a-HfO2 with a surface OH coverage of 6.7 per nm², reaction O-[C3H9Si]* + HfCpCl3 → O-Hf(C5H5)Cl2* + [C3H9Si]Cl (HfCpCl3 = trichloro(cyclopentadienyl)hafnium) at a full inhibitor layer of (dimethylamino)trimethylsilane (bound by SiMe3(NMe2) + H* → SiC3H9* + C2H7N; 2.5 per nm²), 1.19 nm² cell, gas at 10 Pa
functional: transition-state theory on optB88-vdW//r²SCAN+rVV10
remark: not checked against measurements; one patch of a glass that a learned potential made; with estimated vibrations
lg(k/s⁻¹) for the reaction starting from the adsorbed state, 250 °C: -11.5